First-principles data

At the DFT (r2SCAN) level, AgBa$_{2}$In$_{4}$Zn$_{3}$ (space group P$\bar{4}$m2) shows a product of resistivity and electron mean free path along the least favourable axis of 23.8 ×10⁻¹⁶ Ω m². At the DFT (r2SCAN) level, La6CoAu2 (space group P21/c) shows a product of resistivity and electron mean free path along the least favourable axis of 40.4 ×10⁻¹⁶ Ω m². According to DFT (r2SCAN), Ti5Ir6In (space group Cmmm) has a product of resistivity and electron mean free path along the least favourable axis of 24.9 ×10⁻¹⁶ Ω m². According to DFT (r2SCAN), LaPdAuSn2 (space group I-4m2) has a product of resistivity and electron mean free path along the least favourable axis of 17.7 ×10⁻¹⁶ Ω m².